Computed values

ordered CaBr$_{1.5}$Cl$_{0.5}$ (#6), uniaxial strain ε = +2.4% along [001]
functional: DFT (r2SCAN)
hole mass (harmonic mean over directions): 1.755 m_e
energy relative to the unstrained cell: 1.074 meV/atom
uniaxial stress, positive in tension: 0.478 GPa

Cl12 In1 K4 Ta1 (#166), -3% biaxial strain parallel to (0001)
functional: DFT-PBEsol
remark: doubtful
hole mass (harmonic mean over directions): 1.257 m_e

Al4 S1 Se2 Te1 (#143), +1% biaxial strain parallel to (0001)
functional: PBE+D3(BJ)
hole mass (harmonic mean over directions): 0.442 m_e
energy relative to the unstrained cell: 1.624 meV/atom
mean in-plane stress, positive in tension: 1.046 GPa

chalcopyrite BeGeAs$_{2}$
functional: DFT (r2SCAN)
hole mass (harmonic mean over directions): 0.189 m_e
melting point: 1360 K

H1 Li1 O6 V2 (#146)
functional: AM05
hole mass (harmonic mean over directions): 2.482 m_e

Ge1 O6 Pb2 Zr1 (#38), Amm2 ordered phase, 50% dissimilar pairs
functional: PBE+D3(BJ)
hole mass (harmonic mean over directions): 0.535 m_e
energy relative to the Pmm2 order: 11.83 meV/atom

chalcopyrite AgAlTe$_{2}$, +2.25% equibiaxial strain in (001), other strain components zero
functional: SCAN
hole mass (harmonic mean over directions): 0.284 m_e

S2 Sc2 Se2 Zn1 (#35)
functional: DFT-PBE
hole mass (harmonic mean over directions): 1.276 m_e